Calculations on TeI4 [I41/amd] ((001)-plane biaxial strain: -1.2%) with HSEsol (remark: doubtful: the step to a band edge, which was taken from another method's bands, may not hold here) yield a calculated band gap of 2.41 eV.
With hybrid DFT (HSE06), we obtain for InGa3Al4N2As6 [Cm] a calculated band gap of 0.85 eV.
Calculations on Li2HgSiS3Se [Cm] with MACE-MPA-0 (machine-learned potential) (remark: without LO-TO splitting) yield a highest zone-center phonon frequency of 485 cm⁻¹.
With DFT (PBEsol), we obtain for Gd2Mo2O7 [C2/m] a mean distance from the Mo site to its 4 nearest neighbours of 1.900 Å.
With DFT (PBEsol), we obtain for Lu2Cu2S5 [P42/m] (on the lattice of La2Cu2S5) a calculated band gap of 0.00 eV.
Calculations on SnSiSSe3 [P21/m] with HSE06+D3 yield a mean distance from the Si site to its 6 nearest neighbours of 2.447 Å.
Calculations on Sr3TiFe2O9 [P4/mmm] (+1.6% uniaxial strain along [110]) with DFT (PBEsol) yield a refractive index at 589 nm of 2.360, a refractive index at 193 nm of 1.544 and an extinction coefficient at 193 nm of 0.561.
With DFT (r2SCAN), we obtain for Sc2O3 [Pbca] (+3.6% biaxial (100) strain at constant perpendicular cell length) a mean electron effective mass of 2.82 electron masses.
With DFT (r2SCAN), we obtain for Ca5PdAg4 [P4/mmm] (ε_[100] = -0.5%, uniaxial) a density of states within about 0.2 eV of the Fermi level of 0.575 states/eV per atom, an energy relative to the unstrained cell of 0.031 meV/atom and a uniaxial stress, positive in tension of -0.219 GPa.
Calculations on CsNaOsO4 [I-4] with vdW-DF3-opt1 yield a volume of 22.4 Å³ per atom.
Calculations on Mn3MoO6 [R-3] with LDA+SOC yield a net magnetic moment of 1.48 μB per atom.
With rVV10, we obtain for C7Cl9N [Fdd2] a formation energy of -0.15 eV per atom.
With DFT (PBEsol), we obtain for CdNi5 [Cmmm] a volume of 11.7 Å³ per atom.
With DFT (r2SCAN), we obtain for ordered Ge0.8Sn0.2S0.2Te0.4Se0.4 [C2/m] a formation energy of -0.10 eV per atom.
Calculations on K2ZrTaN6 [Fm-3m] with DFT (r2SCAN) yield a volume of 15.0 Å³ per atom.
Calculations on ordered LiBa0.5Sr0.25Ca0.25P [C2/m] (ε_[100] = -1.5%, uniaxial) with DFT (r2SCAN) yield a hole mass (harmonic mean over directions) of 0.287 m_e.
Calculations on ordered AlAs0.75Sb0.25 [I-42m] with DFT (PBEsol) yield a hole mass (harmonic mean over directions) of 0.209 m_e, a shear modulus (Hill average) of 36.08 GPa, a Young's modulus (Hill average) of 91.64 GPa, a highest zone-centre vibration of the computed cell of 370.9 cm⁻¹, a median energy of the optical transitions of 3.967 eV and an energy relative to the P-4m2 order of -1.810 meV/atom.
Calculations on C6H4ClNO2 [P-1] (external pressure of 1.5 GPa) with r²SCAN+D3(BJ) (remark: doubtful: two programs disagree under rVV10) yield a hole mass (harmonic mean over directions) of 3.635 m_e.
Calculations on ordered AgSn0.5Ge0.5SiP3 [P1] (P1-ordered, unlike-pair fraction 50%) with DFT (r2SCAN) yield a density of states within about 0.4 eV of the Fermi level of 0.091 states/eV per atom and an energy relative to the P1 order with 71% unlike pairs of -1.535 meV/atom.
Calculations on HfW3N2 [P4mm] with DFT (r2SCAN) yield an elastic constant C33 of 545.6 GPa, an elastic constant C44 of 147.4 GPa, a Poisson's ratio (Hill average) of 0.271, a longitudinal speed of sound in a polycrystal of 5.722 km/s, a transverse speed of sound in a polycrystal of 3.206 km/s and an elastic Debye temperature of 456.9 K.
Calculations on RbCrS2O8 [P-3] with DFT (PBEsol) yield an elastic constant C44 of 22.65 GPa, a largest spin moment on one atom of 2.766 μB, a magnetocrystalline anisotropy (positive for an easy axis) of 0.002 meV/atom, a magnetocrystalline anisotropy per volume (positive for an easy axis) of 0.022 MJ/m³, an orbital moment of the most magnetic element of -0.039 μB and a Poisson's ratio (Hill average) of 0.165.
With Stillinger-Weber (force field), we obtain for Hg3Zn2S5 [Cm] a volume of 22.9 Å³ per atom.
Calculations on Bi2ScS4Cl [C2/m] with DFT (PBEsol) yield a mean electron effective mass of 0.25 electron masses.
Calculations on InSbSSe2 [P3m1] (ε_[11-20] = -1%, uniaxial) with rev-vdW-DF2 yield a hole mass (harmonic mean over directions) of 0.433 m_e, a median energy of the optical transitions of 2.871 eV, an energy relative to the unstrained cell of 0.479 meV/atom and a uniaxial stress, positive in tension of -0.574 GPa.